First-principles data

Compound & Case & Theory & Remark & Result \\
\hline
amorphous InGaZnO$_4$ with a low mass density of 5.53 g cm⁻³ & In atom (bonded to 5 O; 3.99 Å from the defect) at interstitial H (charge +1; as a hydroxyl; nearest metals Zn at 2.5 Å, In at 2.6 Å, Zn at 2.6 Å, Ga at 2.7 Å and Zn at 2.9 Å) & LAK on r²SCAN geometries & such values missed their lab check, which had only other elements; a learned potential made the glass; the structure isn't a minimum in HSE06; includes a lasting rearrangement of the glass & quadrupole coupling C_Q of ¹¹⁵In 254 MHz \\
amorphous indium gallium oxide with an atomic In:Ga ratio of 3:1 & In atom (bonded to 5 O; 3.88 Å from the defect) at an O vacancy holding one H (charge +1; as H on metal; the missing O was bonded to 3 In; nearest metals In at 2.0 Å, In at 2.1 Å, In at 2.2 Å, In at 3.7 Å and In at 3.7 Å) & DFT-r2SCAN & such values missed their lab check, which had only other elements; a learned potential made the glass & quadrupole coupling C_Q of ¹¹⁵In -423 MHz; field-gradient asymmetry η 0.56 \\